Calculations on a (010)-oriented NiFeB2 surface (Pmn2_1) (15.6 Å film) with DFT (r2SCAN) (remark: doubtful) yield a work function of 4.39 eV. Calculations on a neutral In vacancy (V_In) in alpha′-InAg3 (Pm-3m) (32-atom cell, Ag-rich) with MACE-MPA-0 (machine-learned potential) yield a formation energy of 0.72 eV. Calculations on In5Al3AsPSb6 (Pm) with PET-OMat-S (machine-learned potential) yield a longitudinal speed of sound in a polycrystal of 3.907 km/s, a transverse speed of sound in a polycrystal of 2.169 km/s and an elastic Debye temperature of 227.3 K. Calculations on β-molybdenum digermanide (I4/mmm) with DFT (PBE) yield a formation energy of -0.16 eV per atom. Calculations on BaPd2PAs (P4/mmm) with DFT (PBE) (remark: doubtful: it includes the strain energy of another functional's geometry) yield a formation energy of -0.75 eV per atom. Calculations on Ge3As4 (P-43m) with DFT (r2SCAN) yield a bulk modulus of 56 GPa. Calculations on a (100)-oriented ordered ZnSe0.2Te0.8 surface (Imm2) (6.4 Å film) with DFT (PBEsol) yield an electron affinity of 3.78 eV. Calculations on a neutral vanadium vacancy (Vac_V) in magnesium metavanadate (C2/m) (27-atom cell) with DFT (r2SCAN) yield a net spin moment of the cell of 0.998 μB and a largest spin moment on one atom of 0.827 μB. With DFT (r2SCAN), we obtain for the (110) surface of zinc-blende AlAs (F-43m) (4.1 Å film) an ionization potential of 5.92 eV. In the lab, AlAs (F-43m) shows an ionisation energy of 6 eV. Calculations on cadmium selenochromite (I4_1/amd) with DFT (PBEsol) yield a calculated gap between filled and empty levels of 0.153 eV and a calculated widest gap near the Fermi level of 0.360 eV. As measured, CdCr2Se4 (spinel, Fd-3m) has an optical gap of 1.32 eV (298 K, optical absorption edge). With DFT (PBEsol), we obtain for a (100)-oriented MoWNbSi6 surface (Fmm2) (4.6 Å film) a density of states within about 0.2 eV of the Fermi level of 0.672 states/eV per atom. With r2SCAN+rVV10, we obtain for an atomically thin sheet of PtSnSSe3 (Pm) (2 layers) a calculated band gap of 0.90 eV. Calculations on the (11-20) surface of CoRhAl (P3m1) (6.7 Å film) with DFT (PBEsol) yield a density of states within about 0.2 eV of the Fermi level of 1.088 states/eV per atom, a spin polarisation near the Fermi level of -46.04 % and a largest spin moment on one atom of 1.518 μB. With DFT (r2SCAN), we obtain for zircon-type thorium(IV) silicate a mean electronic relative permittivity of 3.506, a long-wavelength refractive index (mean over directions) of 1.873 and a birefringence (extraordinary less ordinary index) of 0.058. Experimentally, ThSiO4 (I41/amd) has a refractive index of 1.8 (thorite, at 589 nm). With PBE+D3(BJ), we obtain for Ga substituting for Ge (6-fold site) in MgGeO3 (Cm) (25% Ga) a net spin moment of the cell of 1 μB. With DFT (PBE), we obtain for a (11-20)-oriented Pb3C2Ge surface (P3m1) (6.0 Å film) a mean distance to the nearest neighbour of 2.190 Å, a distance between the film's outermost nuclei of 5.860 Å and a shortest distance between two atoms of 1.283 Å. Calculations on ScGa (Pm-3m) with PET-MAD-S 1.6 (machine-learned potential) yield a formation energy of -0.62 eV per atom. Calculations on P substituting for N (site 2 of 6) in GaAlN2 (Cm) (1 in 12) with DFT (PBEsol) yield a lattice constant a of 16.69 Å, a lattice constant b of 3.198 Å, a lattice constant c of 5.189 Å, a mean distance from the doped site to its 4 nearest neighbours of 2.189 Å and a change in volume per atom of 5.755 %. Calculations on ordered CdSe0.25S0.75 (P-43m) with LDA (VWN) yield a calculated band gap of 0.70 eV. Calculations on a (11-20)-oriented ordered Mg0.5Zn0.5O surface (R3m) (8.2 Å film) with DFT (r2SCAN) (remark: doubtful: it includes the strain energy of another functional's geometry) yield a surface energy of 1.30 J/m². With PET-OMat-S+D3(BJ) (machine-learned potential), we obtain for Cd substituting for Ga (site 3 of 5) in Ga5AlAs4Sb2 (P1) (1 in 10) a substitution energy of 1.04 eV. With DFT (PBE), we obtain for a neutral Ga vacancy (site 1 of 2) in Ga3AlB2P6 (Cm) (36-atom cell) a mean outward shift of the defect site's first shell of neighbours of -0.269 Å and a largest shift of a host atom of 0.603 Å. Calculations on an atomically thin sheet of rhombohedral tungsten(IV) sulfide (5 layers) with vdW-DF-cx (remark: doubtful) yield an electron affinity of 4.04 eV. Calculations on a (110)-oriented SC16 gallium monoarsenide surface (7.3 Å film) with hybrid DFT (HSE06) (remark: doubtful: the cells may differ in a second way, such as a distortion that only some of them made, so their differences needn't come from the stated change) yield a calculated band gap of 1.23 eV. In the lab, GaAs (phase not stated) shows a band gap of 1.5 eV (single crystal, (110) face, n-type, tunneling gap at clean surface region, scanning tunneling spectroscopy).